Calculated properties

## Ni5Mn2Si (Pbam), neutral nickel antisite on the manganese site (NiMn), simulation box of 32 atoms
TM results
near-Fermi-level density of states (DOS, window half-width ≈ 0.4 eV): 0.641 states/eV per atom
spin polarization near the Fermi level: 2.05 %
net spin magnetic moment per cell: 33 Bohr magnetons
highest spin magnetic moment among all atomic sites: 3.394 Bohr magnetons

## Sr2LaCu9 (C2/m)
PBEsol results
near-Fermi-level density of states (DOS, window half-width ≈ 0.4 eV): 0.530 states/eV per atom

## Ca2Au3Bi (P6/mmm), Mg substituting for Ca (next to 8 Au, 4 Bi and 2 Ca), 25% Mg
PBEsol results
remark: doubtful
near-Fermi-level density of states (DOS, window half-width ≈ 0.4 eV): 0.337 states/eV per atom

## Ni2TaTiSi2 (Amm2), neutral titanium-site vacancy (VTi), simulation box of 24 atoms
optB86b-vdW results
near-Fermi-level density of states (DOS, window half-width ≈ 0.4 eV): 0.706 states/eV per atom

## Al2Cu3CoTi2 (Pm)
r2SCAN+rVV10 results
near-Fermi-level density of states (DOS, window half-width ≈ 0.4 eV): 0.639 states/eV per atom

## Ge2SiC (Pm), neutral C vacancy (site 1 of 3), 24-atom cell
HSE06 results
near-Fermi-level density of states (DOS, window half-width ≈ 0.4 eV): 0.120 states/eV per atom

## Zn3Cu2Au3 (P-62m), palladium incorporated on the gold sublattice (PdAu), sublattice concentration 1/9
HSE06 results
near-Fermi-level density of states (DOS, window half-width ≈ 0.4 eV): 0.260 states/eV per atom

## V2AuS4 (Imm2)
LDA results
near-Fermi-level density of states (DOS, window half-width ≈ 0.4 eV): 0.599 states/eV per atom